Computed values

* amorphous InGaZnO4 (cooled at 270 K/ps), Zn atom (bonded to 4 O at 1.95 to 2.04 Å), defect-free, quenched sample 1: r2SCAN with semicore states (remark: such values missed their lab check; a learned potential made the glass) zinc-67 quadrupolar coupling C_Q 12.2 MHz